Relaxed structures from a DFT study of an adatom of Pt on free-standing monolayer GaSe

They can include metastable forms and reference structures, such as a clean host or a free molecule. Learned potentials proposed many of the starting structures, and made any amorphous part.

A slab (Ga72PtSe72), relaxed in HSE06:
145
Lattice="22.6561 0 0 -11.328 19.6207 0 0 0 21" pbc="T T F"
Se 7.551 2.183 7.948
Se 11.329 2.185 7.933
Se 15.108 2.182 7.937
Se 5.663 5.449 7.946
Se 9.442 5.454 7.933
Se 13.22 5.456 7.936
Se 17 5.455 7.94
Se 3.768 8.713 7.938
Se 7.554 8.723 7.936
Se 11.329 8.729 7.938
Se 15.109 8.73 7.94
Se 1.875 11.986 7.939
Se 5.651 11.978 7.942
Se 7.485 15.225 7.862
Se -0.013 15.262 7.937
Se 3.755 15.26 7.941
Se -1.893 18.535 7.945
Se 1.888 18.536 7.935
Se 3.774 2.173 7.988
Se 18.893 2.171 8.01
Se -1.884 5.434 7.978
Se 1.883 5.44 7.962
Se -3.778 8.722 7.958
Se -0.007 8.713 7.954
Se -5.679 12.007 7.978
Se -1.901 11.993 7.954
Se 9.45 12.005 7.984
Se 13.211 12.012 8.01
Se -3.79 15.266 7.962
Se -5.674 18.537 7.988
Se 5.678 18.536 7.984
Se 0.004 2.145 8.052
Se -7.583 15.286 8.053
Se 11.339 15.285 8.06
Se -9.459 18.522 8.106
Se 9.464 18.536 8.053
Ga 9.34 16.301 9.038
Ga 7.558 0.009 9.113
Ga 11.327 0.007 9.089
Ga 15.094 0.01 9.103
Ga 5.672 3.275 9.113
Ga 9.444 3.276 9.09
Ga 13.218 3.274 9.087
Ga 16.981 3.283 9.106
Ga -3.775 6.54 9.111
Ga 0.001 6.537 9.12
Ga 3.775 6.538 9.101
Ga 7.555 6.541 9.089
Ga 11.33 6.545 9.087
Ga 15.109 6.547 9.089
Ga -5.667 9.816 9.112
Ga -1.89 9.812 9.107
Ga 1.883 9.806 9.096
Ga 5.658 9.794 9.09
Ga 9.44 9.802 9.104
Ga 13.219 9.8 9.106
Ga -3.781 13.088 9.12
Ga -0.009 13.084 9.096
Ga 3.761 13.075 9.089
Ga 7.529 13.08 9.089
Ga 5.648 16.336 9.089
Ga -1.893 16.356 9.1
Ga 1.868 16.358 9.089
Ga 3.789 0.01 9.17
Ga -1.88 3.272 9.17
Ga 1.902 3.278 9.152
Ga -7.55 13.091 9.17
Ga 11.322 13.09 9.169
Ga -5.653 16.363 9.151
Ga 7.555 19.616 9.165
Ga 0.004 0.001 9.286
Ga -9.439 16.359 9.288
Ga 11.332 0.01 11.546
Ga 9.45 3.279 11.546
Ga 13.215 3.275 11.543
Ga 7.56 6.544 11.546
Ga 11.329 6.542 11.544
Ga 15.109 6.546 11.546
Ga 5.658 9.79 11.544
Ga 3.756 13.073 11.544
Ga 9.144 16.193 11.485
Ga 1.864 16.36 11.544
Ga 3.843 0.042 11.623
Ga 7.579 0.016 11.569
Ga 15.088 0.009 11.558
Ga 18.87 0.027 11.62
Ga -1.875 3.281 11.624
Ga 1.92 3.314 11.604
Ga 5.688 3.29 11.569
Ga 16.966 3.306 11.557
Ga -3.775 6.546 11.568
Ga 0.005 6.548 11.577
Ga 3.785 6.554 11.557
Ga -5.66 9.812 11.569
Ga -1.886 9.814 11.562
Ga 1.886 9.81 11.553
Ga 9.437 9.798 11.559
Ga 13.232 9.775 11.557
Ga 7.513 13.043 11.553
Ga -7.537 13.091 11.625
Ga -3.768 13.086 11.577
Ga -0.004 13.084 11.552
Ga 11.346 13.062 11.623
Ga 5.607 16.34 11.552
Ga -5.611 16.36 11.603
Ga -1.874 16.356 11.556
Ga 0.015 0.02 11.751
Ga -9.413 16.358 11.754
Se 7.577 2.198 12.716
Se 11.333 2.188 12.699
Se 15.093 2.189 12.709
Se 18.828 2.236 12.726
Se -1.888 5.478 12.74
Se 1.91 5.497 12.738
Se 5.678 5.471 12.711
Se 9.446 5.456 12.699
Se 13.217 5.454 12.693
Se 16.981 5.472 12.719
Se -3.771 8.726 12.717
Se 0.003 8.732 12.717
Se 3.776 8.728 12.71
Se 7.547 8.715 12.706
Se 11.327 8.711 12.709
Se 15.115 8.705 12.719
Se 13.238 11.922 12.728
Se -5.641 11.98 12.74
Se -1.878 11.991 12.717
Se 1.88 11.989 12.705
Se 5.635 11.964 12.699
Se 9.408 11.971 12.714
Se -3.726 15.261 12.738
Se 0.004 15.261 12.71
Se 3.734 15.253 12.7
Pt 10.855 17.173 12.716
Se -1.866 18.537 12.71
Se 1.878 18.534 12.706
Se 5.628 18.518 12.712
Se 3.817 2.227 12.756
Se 0.056 2.272 12.787
Se 7.412 15.185 12.797
Se -7.443 15.266 12.788
Se -5.605 18.547 12.755
Se -9.309 18.609 12.914
Se 11.686 14.947 13.136
Se 9.341 19.002 13.138

A slab (Ga72PtSe72, charge +1, net moment 1 μB), relaxed in HSE06:
145
Lattice="22.6561 0 0 -11.328 19.6207 0 0 0 21" pbc="T T F"
Se -9.364 18.487 7.877
Se -0.016 2.189 8.037
Se 3.774 2.18 8.001
Se 7.554 2.181 7.976
Se 11.327 2.18 7.982
Se 15.098 2.182 7.995
Se -1.89 5.435 8.034
Se 1.884 5.441 8.028
Se 5.666 5.449 7.979
Se 9.439 5.452 7.976
Se 13.212 5.453 7.98
Se 16.987 5.454 7.995
Se -3.771 8.714 7.993
Se 0.002 8.709 8.003
Se 3.775 8.72 7.984
Se 7.551 8.721 7.982
Se 11.326 8.721 7.976
Se 15.104 8.722 7.982
Se -5.653 11.981 7.978
Se -1.878 11.982 7.99
Se 1.894 11.987 7.996
Se 5.664 11.992 7.984
Se 9.442 11.99 7.979
Se 13.217 11.989 7.976
Se -7.532 15.241 7.974
Se -3.759 15.251 7.978
Se 0.013 15.257 7.991
Se 3.787 15.264 8.003
Se 7.558 15.269 8.029
Se 11.327 15.262 8.001
Se -5.636 18.523 7.974
Se -1.874 18.526 7.978
Se 1.896 18.53 7.993
Se 5.676 18.54 8.034
Se 9.424 18.54 8.035
Se 18.881 2.179 8.07
Ga -11.237 19.567 8.993
Ga 7.575 0.003 9.131
Ga 11.331 0.002 9.138
Ga 5.681 3.277 9.139
Ga 9.44 3.276 9.133
Ga 13.201 3.28 9.14
Ga 3.795 6.549 9.142
Ga 7.556 6.542 9.134
Ga 11.322 6.544 9.133
Ga 15.088 6.548 9.14
Ga 5.666 9.809 9.138
Ga 9.441 9.807 9.134
Ga 13.211 9.808 9.132
Ga 16.992 9.807 9.138
Ga -3.768 13.072 9.137
Ga 0.006 13.077 9.147
Ga 7.554 13.06 9.142
Ga 11.331 13.062 9.139
Ga 15.113 13.059 9.13
Ga -9.412 16.338 9.107
Ga -5.643 16.338 9.126
Ga -1.877 16.348 9.138
Ga -7.527 19.602 9.108
Ga 15.09 0.009 9.157
Ga 18.865 0.005 9.212
Ga 1.897 3.262 9.159
Ga 16.961 3.288 9.151
Ga 20.756 3.281 9.212
Ga -0.002 6.545 9.171
Ga 18.866 6.548 9.157
Ga -1.885 9.808 9.151
Ga 1.894 9.808 9.15
Ga 3.781 13.077 9.15
Ga 1.892 16.35 9.151
Ga 9.452 16.347 9.159
Ga 5.658 16.35 9.171
Ga -11.031 19.448 11.439
Ga 7.579 0.005 11.586
Ga 11.317 0.004 11.595
Ga 15.054 0.015 11.612
Ga 1.94 3.289 11.615
Ga 5.69 3.279 11.596
Ga 9.437 3.277 11.59
Ga 13.181 3.286 11.597
Ga 16.887 3.33 11.602
Ga 7.558 6.542 11.592
Ga 11.317 6.547 11.59
Ga 0 6.556 11.625
Ga 3.811 6.565 11.596
Ga 15.073 6.562 11.597
Ga 18.842 6.576 11.612
Ga -1.889 9.815 11.608
Ga 1.894 9.812 11.607
Ga 5.667 9.809 11.596
Ga 9.441 9.804 11.592
Ga 13.208 9.809 11.59
Ga 16.983 9.818 11.595
Ga 7.548 13.038 11.596
Ga -3.77 13.075 11.594
Ga 0.003 13.079 11.603
Ga 3.778 13.075 11.607
Ga 11.334 13.054 11.595
Ga 15.114 13.055 11.586
Ga -9.396 16.304 11.572
Ga -5.639 16.336 11.581
Ga -1.88 16.348 11.594
Ga 1.884 16.349 11.608
Ga 5.65 16.342 11.625
Ga 9.45 16.297 11.614
Ga -7.489 19.606 11.572
Ga 18.78 0.026 11.671
Ga 20.695 3.344 11.672
Pt 21.202 0.841 12.671
Se 3.806 2.158 12.748
Se 9.438 5.452 12.749
Se 7.554 8.719 12.748
Se 11.325 8.721 12.749
Se -7.528 15.239 12.737
Se 11.362 15.246 12.747
Se -3.766 15.255 12.749
Se -5.633 18.52 12.737
Se 7.56 2.178 12.751
Se 11.312 2.182 12.752
Se 15.057 2.193 12.774
Se -1.925 5.515 12.804
Se 1.919 5.477 12.752
Se 5.675 5.451 12.756
Se 13.198 5.461 12.754
Se 16.958 5.485 12.773
Se -3.788 8.743 12.766
Se 0.002 8.73 12.772
Se 3.784 8.728 12.764
Se 15.094 8.733 12.752
Se -5.66 11.99 12.753
Se -1.886 11.992 12.758
Se 1.889 11.99 12.761
Se 5.662 11.98 12.764
Se 9.445 11.981 12.756
Se 13.222 11.985 12.751
Se 7.545 15.221 12.752
Se 0 15.258 12.758
Se 3.769 15.255 12.772
Se -9.339 18.472 12.806
Se -1.886 18.527 12.753
Se 1.863 18.53 12.766
Se 5.589 18.53 12.804
Se 18.756 2.251 12.875
Se 0.072 2.607 13.123
Se 9.108 18.257 13.122

A slab (Ga72PtSe72, charge -1, net moment 1 μB), relaxed in HSE06:
145
Lattice="22.6561 0 0 -11.328 19.6207 0 0 0 21" pbc="T T F"
Se 7.551 2.18 7.835
Se 11.337 2.182 7.848
Se 5.659 5.447 7.838
Se 9.44 5.453 7.835
Se 13.219 5.452 7.85
Se 3.773 8.722 7.841
Se 7.552 8.725 7.841
Se 11.329 8.724 7.838
Se 15.109 8.721 7.847
Se -5.649 11.984 7.841
Se 5.667 11.999 7.844
Se 9.449 12.001 7.849
Se -3.754 15.254 7.844
Se -9.365 18.476 7.755
Se -5.636 18.522 7.845
Se -1.866 18.528 7.837
Se -0.024 2.21 7.889
Se 3.757 2.178 7.88
Se 15.121 2.189 7.881
Se 1.877 5.438 7.905
Se 16.997 5.441 7.881
Se -3.765 8.712 7.857
Se 0.002 8.708 7.87
Se -1.873 11.984 7.856
Se 1.901 11.994 7.861
Se 13.217 12 7.852
Se -7.538 15.247 7.86
Se 0.025 15.264 7.857
Se 3.802 15.279 7.878
Se 7.569 15.283 7.928
Se 11.321 15.286 7.929
Se 1.914 18.535 7.86
Se 9.427 18.548 7.886
Se 18.903 2.163 8.039
Se -1.893 5.413 7.958
Se 5.719 18.565 7.997
Ga -11.238 19.586 8.942
Ga 7.573 -0.001 8.989
Ga 11.345 -0.002 8.999
Ga 5.662 3.267 9
Ga 9.439 3.271 8.988
Ga 13.222 3.274 9.011
Ga 3.782 6.546 9.005
Ga 7.547 6.54 8.987
Ga 11.326 6.545 8.99
Ga 15.105 6.544 9.009
Ga 18.868 6.547 9.046
Ga -5.655 9.808 8.998
Ga -1.882 9.805 9.016
Ga 1.893 9.809 9.009
Ga 5.661 9.818 8.992
Ga 9.442 9.82 8.993
Ga 13.217 9.817 8.993
Ga -7.538 13.072 9.002
Ga -3.765 13.076 8.999
Ga 0.013 13.083 9.007
Ga 3.791 13.093 9.015
Ga 7.557 13.079 9.017
Ga 11.329 13.085 9.028
Ga -5.648 16.339 8.999
Ga -9.422 16.368 9.039
Ga -1.87 16.351 8.997
Ga 1.91 16.359 9.022
Ga -7.551 19.591 8.988
Ga 15.104 0.018 9.056
Ga 1.862 3.248 9.058
Ga 16.982 3.281 9.085
Ga -0.004 6.541 9.062
Ga 5.678 16.355 9.087
Ga 9.457 16.414 9.112
Ga -1.858 3.251 9.186
Ga 7.627 19.601 9.214
Ga 11.397 18.892 11.28
Ga 9.431 3.272 11.444
Ga 7.545 6.538 11.443
Ga 11.319 6.547 11.445
Ga 5.658 9.815 11.448
Ga 9.44 9.815 11.449
Ga 13.215 9.815 11.449
Ga -7.537 19.585 11.448
Ga -3.754 19.617 11.443
Ga 15.068 0.012 11.503
Ga 1.857 3.246 11.516
Ga 5.659 3.264 11.454
Ga 13.199 3.28 11.467
Ga 16.933 3.315 11.536
Ga -3.804 6.585 11.495
Ga -0.012 6.55 11.515
Ga 3.786 6.557 11.455
Ga 15.089 6.561 11.465
Ga -5.661 9.821 11.454
Ga -1.884 9.815 11.474
Ga 1.893 9.816 11.466
Ga -7.527 13.058 11.456
Ga -3.763 13.078 11.456
Ga 0.011 13.085 11.462
Ga 3.789 13.092 11.474
Ga 7.545 13.064 11.465
Ga 11.335 13.072 11.481
Ga -9.376 16.318 11.502
Ga -5.635 16.335 11.455
Ga -1.869 16.351 11.453
Ga 1.904 16.356 11.48
Ga 5.69 16.361 11.539
Ga -0.002 19.618 11.455
Ga 9.549 16.466 11.572
Ga 18.997 0.009 11.695
Ga -1.86 3.257 11.654
Se 3.795 2.153 12.601
Se 7.555 2.177 12.599
Se 11.307 2.184 12.603
Se 5.668 5.448 12.603
Se 1.924 5.483 12.613
Se 9.434 5.453 12.595
Se 13.195 5.467 12.609
Se 0.009 8.749 12.635
Se 3.785 8.729 12.614
Se 7.55 8.717 12.591
Se 11.325 8.721 12.599
Se 15.098 8.74 12.607
Se -3.789 8.766 12.634
Se -5.644 11.984 12.613
Se -1.877 11.999 12.614
Se 1.895 11.996 12.614
Se 5.658 11.969 12.62
Se 9.441 11.974 12.619
Se 13.235 11.976 12.613
Se -7.476 15.204 12.627
Se 7.561 15.193 12.615
Se -3.745 15.255 12.608
Se 0.008 15.261 12.614
Se 3.77 15.256 12.647
Se -5.619 18.522 12.591
Se -1.882 18.529 12.607
Se 1.85 18.531 12.639
Se 15.046 2.199 12.662
Se -1.941 5.55 12.663
Se 16.953 5.51 12.657
Se 11.394 15.218 12.655
Se -9.285 18.449 12.7
Se 5.589 18.561 12.651
Pt 21.402 0.598 12.754
Se 18.781 2.277 12.753
Se 0.055 2.598 13.02
Se 8.974 18.156 13.245

A slab (Ga72PtSe72, charge -1, net moment 1 μB), relaxed in HSE06:
145
Lattice="22.6561 0 0 -11.328 19.6207 0 0 0 21" pbc="T T F"
Se 7.534 2.174 7.842
Se 11.319 2.173 7.844
Se -0.022 2.267 7.758
Se 5.651 5.445 7.838
Se 9.429 5.445 7.837
Se 13.208 5.445 7.839
Se 1.882 5.473 7.849
Se -3.787 8.733 7.843
Se -0.007 8.738 7.846
Se 3.773 8.736 7.84
Se 15.095 8.721 7.849
Se -1.9 18.524 7.845
Se 1.885 18.525 7.848
Se 3.752 2.161 7.888
Se 15.105 2.178 7.851
Se 18.887 2.157 7.931
Se 16.988 5.442 7.853
Se -1.905 5.465 7.861
Se 7.545 8.723 7.851
Se 11.319 8.718 7.852
Se -5.679 12.002 7.858
Se -1.899 12.004 7.857
Se 1.891 12.007 7.859
Se 5.669 12.007 7.864
Se 9.444 11.998 7.886
Se 13.198 11.996 7.884
Se -3.8 15.266 7.873
Se -0.004 15.267 7.863
Se 3.792 15.271 7.883
Se -9.436 18.492 7.888
Se -5.693 18.525 7.912
Se 5.68 18.53 7.93
Se 9.438 18.506 7.891
Se -7.602 15.274 7.969
Se 7.596 15.287 8.001
Se 11.313 15.286 8.045
Ga 0.008 0.09 8.945
Ga 7.549 -0.001 9.009
Ga 15.094 0.001 9.02
Ga -1.876 3.274 9.042
Ga 1.849 3.281 8.993
Ga 5.649 3.267 9.005
Ga 9.425 3.262 8.99
Ga 13.213 3.263 8.995
Ga 16.984 3.265 9.029
Ga 7.54 6.535 8.991
Ga 11.319 6.533 8.992
Ga 15.097 6.534 8.995
Ga -0.015 6.556 9
Ga 3.772 6.555 8.992
Ga 18.867 6.553 9.003
Ga -1.899 9.819 9
Ga 1.885 9.822 8.999
Ga 5.658 9.822 9.002
Ga 9.434 9.809 9.014
Ga 13.207 9.806 9.011
Ga 16.982 9.817 9
Ga -3.791 13.085 9.018
Ga -0.004 13.087 9.009
Ga 3.781 13.091 9.026
Ga -1.9 16.351 9.013
Ga 1.892 16.354 9.019
Ga -0.007 19.61 8.996
Ga 7.555 13.067 9.061
Ga 11.321 13.062 9.089
Ga 15.091 13.062 9.051
Ga -5.678 16.344 9.069
Ga 5.662 16.357 9.092
Ga -7.598 19.606 9.064
Ga 7.603 19.599 9.112
Ga -9.457 16.387 9.191
Ga 9.447 16.419 9.218
Ga 22.047 0.417 11.284
Ga 9.423 3.262 11.446
Ga 7.537 6.528 11.446
Ga 11.317 6.525 11.447
Ga 3.771 6.556 11.446
Ga -1.895 3.338 11.505
Ga 1.851 3.296 11.453
Ga 5.645 3.267 11.459
Ga 13.208 3.264 11.451
Ga 16.975 3.277 11.482
Ga 15.095 6.533 11.45
Ga -0.011 6.57 11.457
Ga 18.86 6.569 11.456
Ga -1.896 9.819 11.457
Ga 1.885 9.822 11.455
Ga 5.648 9.805 11.458
Ga 9.427 9.786 11.471
Ga 13.213 9.783 11.467
Ga 16.99 9.806 11.456
Ga 7.531 13.039 11.508
Ga 11.326 13.002 11.54
Ga 15.116 13.032 11.5
Ga -3.783 13.078 11.476
Ga -0.004 13.084 11.464
Ga 3.775 13.087 11.484
Ga -5.677 16.332 11.521
Ga -1.895 16.348 11.47
Ga 1.89 16.352 11.477
Ga 5.672 16.364 11.543
Ga -7.599 19.603 11.523
Ga -3.767 19.618 11.46
Ga -0.01 19.61 11.452
Ga 3.747 19.618 11.469
Ga 19.022 0.034 11.571
Ga -9.46 16.39 11.66
Ga 9.49 16.438 11.7
Se 3.751 2.207 12.605
Se 7.541 2.182 12.608
Se 11.312 2.177 12.594
Se 15.078 2.186 12.621
Se 9.427 5.44 12.597
Se 13.203 5.444 12.601
Se -1.912 5.541 12.627
Se 1.89 5.49 12.594
Se 5.651 5.452 12.602
Se 16.977 5.47 12.614
Se -3.784 8.737 12.614
Se -0.003 8.746 12.609
Se 3.764 8.722 12.61
Se 7.532 8.696 12.606
Se 11.319 8.689 12.612
Se 15.106 8.701 12.608
Se -5.643 11.953 12.637
Se -1.887 11.992 12.615
Se 1.879 11.993 12.617
Se 5.633 11.952 12.642
Se -3.761 15.249 12.64
Se -0.006 15.26 12.617
Se -5.628 18.543 12.618
Se -1.886 18.53 12.618
Se 1.856 18.533 12.624
Se 5.6 18.569 12.619
Se 18.864 2.254 12.655
Se -0.007 2.351 12.706
Se 9.415 11.925 12.665
Se 13.236 11.922 12.661
Se -7.511 15.164 12.664
Se 7.525 15.176 12.657
Se 3.755 15.254 12.65
Se 11.348 15.12 12.757
Pt 11.215 18.229 12.756
Se -9.056 18.368 13.035
Se 8.877 18.312 13.242

A slab (Ga72PtSe72, charge -2), relaxed in HSE06:
145
Lattice="22.6561 0 0 -11.328 19.6207 0 0 0 21" pbc="T T F"
Se -0.021 2.244 7.828
Se 7.552 2.183 7.826
Se 11.336 2.182 7.843
Se 5.66 5.455 7.835
Se 9.439 5.461 7.836
Se 3.765 8.723 7.846
Se -3.76 15.245 7.842
Se -9.371 18.481 7.776
Se -5.63 18.517 7.836
Se -1.864 18.523 7.827
Se 3.756 2.18 7.883
Se 15.12 2.18 7.887
Se 1.878 5.441 7.911
Se 16.991 5.434 7.889
Se 13.214 5.456 7.856
Se -3.774 8.701 7.867
Se -0.007 8.698 7.878
Se 7.548 8.738 7.855
Se 11.319 8.739 7.853
Se 15.1 8.721 7.859
Se -5.66 11.979 7.854
Se -1.882 11.972 7.863
Se 1.894 11.985 7.876
Se 5.662 12.002 7.888
Se 9.425 12.025 7.899
Se 13.208 12.004 7.875
Se -7.549 15.253 7.877
Se 0.016 15.25 7.853
Se 3.795 15.271 7.912
Se 7.526 15.267 7.917
Se 11.327 15.291 7.916
Se 1.913 18.525 7.857
Se 9.452 18.559 7.93
Se -1.902 5.397 7.987
Se 5.717 18.539 8.029
Se 18.899 2.152 8.055
Ga 0.112 0.05 8.991
Ga 5.661 3.272 8.991
Ga 9.438 3.274 8.98
Ga 13.223 3.27 9.01
Ga 3.779 6.548 9.007
Ga 15.103 6.541 9.017
Ga 7.545 6.551 8.99
Ga 11.323 6.556 8.995
Ga -5.661 9.803 9.009
Ga -1.891 9.793 9.025
Ga 1.883 9.801 9.021
Ga 5.649 9.818 9.012
Ga 9.433 9.841 9.018
Ga 13.211 9.825 9.01
Ga -7.546 13.082 9.017
Ga -3.772 13.07 9.003
Ga 0.004 13.074 9.014
Ga 11.322 13.121 9.047
Ga -5.654 16.337 8.998
Ga -1.875 16.344 8.989
Ga 1.897 16.35 9.029
Ga -7.551 19.584 8.986
Ga -3.754 19.617 8.977
Ga 0.02 19.613 8.99
Ga 15.106 0.004 9.065
Ga 1.844 3.241 9.053
Ga 16.983 3.27 9.095
Ga -0.009 6.531 9.073
Ga 18.859 6.536 9.062
Ga 3.779 13.087 9.051
Ga 7.534 13.109 9.096
Ga -9.449 16.378 9.075
Ga 9.4 16.359 9.146
Ga -1.842 3.215 9.195
Ga 5.677 16.335 9.157
Ga 7.641 19.58 9.235
Ga 11.45 18.933 11.298
Ga 5.665 3.271 11.444
Ga 9.431 3.276 11.435
Ga 7.544 6.551 11.446
Ga -1.873 16.343 11.445
Ga 10.082 16.87 11.433
Ga -7.506 19.589 11.444
Ga -3.744 19.617 11.429
Ga -0.002 19.613 11.446
Ga 1.839 3.219 11.518
Ga 13.196 3.277 11.466
Ga 16.928 3.3 11.545
Ga -0.023 6.521 11.524
Ga 3.779 6.55 11.455
Ga 11.315 6.56 11.45
Ga 15.086 6.557 11.473
Ga 18.854 6.555 11.51
Ga -5.662 9.807 11.465
Ga -1.893 9.796 11.483
Ga 1.878 9.798 11.479
Ga 5.637 9.812 11.466
Ga 9.428 9.848 11.473
Ga 13.209 9.827 11.464
Ga -7.529 13.064 11.472
Ga -3.769 13.069 11.46
Ga -0.002 13.072 11.469
Ga 3.772 13.083 11.51
Ga 11.319 13.118 11.502
Ga -9.347 16.326 11.547
Ga -5.622 16.333 11.455
Ga 1.883 16.341 11.485
Ga 3.728 19.613 11.51
Ga 7.506 13.164 11.556
Ga 5.721 16.3 11.62
Ga 20.82 3.144 11.674
Ga 7.64 19.587 11.715
Se 3.811 2.162 12.587
Se 7.56 2.179 12.586
Se 11.3 2.182 12.594
Se -1.943 5.491 12.649
Se 1.926 5.465 12.606
Se 5.672 5.451 12.6
Se 9.431 5.454 12.591
Se 13.187 5.466 12.608
Se -3.793 8.743 12.644
Se -0.007 8.724 12.644
Se 3.767 8.709 12.625
Se 7.543 8.72 12.602
Se 11.318 8.729 12.609
Se 15.092 8.736 12.615
Se 5.627 11.939 12.643
Se -5.644 11.971 12.619
Se -1.889 11.983 12.617
Se 1.866 11.974 12.628
Se 9.432 11.999 12.635
Se 13.229 11.985 12.62
Se -3.737 15.248 12.606
Se -0.018 15.25 12.617
Se -5.588 18.522 12.588
Se -1.88 18.526 12.595
Se 1.827 18.524 12.64
Se 15.03 2.191 12.662
Se 16.942 5.499 12.667
Se -7.43 15.2 12.651
Se 3.712 15.246 12.665
Se 11.438 15.231 12.707
Se -9.229 18.478 12.712
Se 5.549 18.545 12.67
Pt 21.41 0.613 12.819
Se 18.758 2.253 12.758
Se 7.46 15.174 12.794
Se 0.092 2.594 13.083
Se 8.932 18.156 13.224

A slab (Ga72PtSe72, charge -1, net moment 1 μB), relaxed in HSE06:
145
Lattice="22.6561 0 0 -11.328 19.6207 0 0 0 21" pbc="T T F"
Se 9.43 5.45 7.842
Se 7.541 8.721 7.847
Se 11.32 8.722 7.839
Se -5.656 11.974 7.842
Se 5.654 11.994 7.846
Se 9.435 11.999 7.842
Se 13.21 11.994 7.839
Se -7.535 15.242 7.849
Se -3.766 15.248 7.849
Se -9.362 18.495 7.758
Se -1.882 18.524 7.845
Se -0.027 2.18 7.9
Se 3.743 2.177 7.938
Se 7.537 2.177 7.856
Se 11.323 2.178 7.851
Se 15.108 2.184 7.885
Se 1.87 5.423 7.938
Se 5.652 5.44 7.855
Se 16.987 5.434 7.887
Se 13.209 5.45 7.854
Se -3.772 8.697 7.866
Se -0.009 8.691 7.886
Se 3.763 8.715 7.851
Se 15.101 8.715 7.853
Se -1.885 11.97 7.862
Se 1.886 11.98 7.866
Se 0.007 15.253 7.86
Se 3.781 15.268 7.873
Se 7.551 15.277 7.908
Se 11.316 15.281 7.885
Se -5.653 18.529 7.866
Se 1.893 18.528 7.86
Se 9.39 18.536 7.877
Se 18.9 2.172 8.043
Se -1.895 5.388 8.002
Se 5.687 18.557 7.965
Ga -11.266 19.547 8.948
Ga 5.655 3.269 9.034
Ga 9.428 3.269 8.997
Ga 13.207 3.271 9.012
Ga 3.772 6.538 9.023
Ga 7.537 6.536 8.998
Ga 11.316 6.543 8.994
Ga 15.097 6.537 9.015
Ga -5.66 9.799 9.004
Ga -1.89 9.791 9.028
Ga 1.879 9.794 9.022
Ga 5.649 9.812 8.998
Ga 9.432 9.818 8.992
Ga 13.209 9.814 8.992
Ga -3.774 13.068 9.002
Ga -0.002 13.071 9.012
Ga 3.773 13.081 9.014
Ga 7.544 13.075 9.009
Ga 11.323 13.086 9.004
Ga 15.11 13.065 8.994
Ga -5.652 16.346 9.003
Ga -1.884 16.346 9.003
Ga -9.418 16.367 8.992
Ga 1.889 16.351 9.02
Ga -7.568 19.598 9.046
Ga -3.768 19.615 9.007
Ga 0 19.616 9.002
Ga 15.083 0.01 9.05
Ga 1.835 3.221 9.124
Ga 16.97 3.276 9.089
Ga -0.003 6.528 9.094
Ga 18.858 6.533 9.062
Ga 5.655 16.356 9.065
Ga 9.44 16.39 9.056
Ga -1.842 3.219 9.219
Ga 7.58 19.606 9.185
Ga 0.66 0.297 11.284
Ga 11.311 6.548 11.449
Ga 9.433 9.821 11.448
Ga 13.204 9.821 11.448
Ga -7.543 13.065 11.447
Ga 15.046 0.005 11.5
Ga 5.67 3.27 11.486
Ga 9.429 3.272 11.453
Ga 13.185 3.277 11.469
Ga 16.916 3.302 11.54
Ga -0.005 6.519 11.546
Ga 7.542 6.541 11.454
Ga 3.782 6.562 11.472
Ga 15.08 6.554 11.472
Ga 18.845 6.568 11.509
Ga -5.669 9.816 11.46
Ga -1.892 9.799 11.486
Ga 1.879 9.799 11.48
Ga 5.653 9.819 11.454
Ga -3.773 13.068 11.458
Ga -0.004 13.072 11.467
Ga 3.769 13.079 11.471
Ga 7.538 13.069 11.46
Ga 11.325 13.09 11.458
Ga -5.643 16.336 11.46
Ga -1.885 16.344 11.46
Ga 1.881 16.348 11.478
Ga -9.405 16.357 11.452
Ga 5.645 16.361 11.518
Ga 9.444 16.398 11.515
Ga -7.504 19.584 11.508
Ga -3.752 19.613 11.46
Ga -0.013 19.615 11.458
Ga 1.846 3.147 11.583
Ga 20.809 3.171 11.7
Ga 7.582 19.612 11.654
Se 7.568 2.173 12.618
Se 11.302 2.179 12.61
Se 1.945 5.49 12.629
Se 5.674 5.46 12.624
Se 9.432 5.455 12.603
Se 13.185 5.463 12.613
Se 3.787 8.742 12.626
Se 7.548 8.727 12.597
Se 11.317 8.728 12.599
Se 15.084 8.74 12.608
Se -3.802 8.756 12.644
Se -5.665 11.988 12.612
Se -1.891 11.988 12.62
Se 1.882 11.987 12.619
Se 5.656 11.984 12.619
Se 9.438 11.991 12.608
Se 13.214 11.992 12.603
Se -7.526 15.227 12.597
Se -3.761 15.241 12.612
Se 3.752 15.244 12.64
Se 7.541 15.22 12.613
Se -0.007 15.25 12.618
Se 11.354 15.261 12.601
Se -5.586 18.497 12.631
Se -1.879 18.52 12.618
Se 1.837 18.522 12.638
Pt 21.501 0.798 12.747
Se 3.838 2.148 12.659
Se 15.026 2.188 12.662
Se -1.959 5.504 12.66
Se 16.939 5.494 12.666
Se -0.005 8.733 12.653
Se -9.298 18.434 12.713
Se 5.551 18.533 12.661
Se 18.738 2.221 12.759
Se 9.105 18.28 13.024
Se 0.091 2.775 13.242
